Calculated properties

revPBE gives Li2Na2SeS3 in P3m1 a calculated electronic band gap of 0.88 eV.
PBE gives ScGa2AlN4 in Cm a compression modulus of 208 GPa.
r²SCAN+D4 predicts that IGZO (InGaZnO4) in Imma has a formation enthalpy of -1.90 eV/atom.
SevenNet-l3i5+D3(BJ) (machine-learned potential) predicts that a substitutional I dopant in tellurium-I (1 of 27 replaced) (remark: doubtful: it relaxed to a cell whose proportions differ from the given one's by over 8%) has a ΔE_sub of -0.48 eV.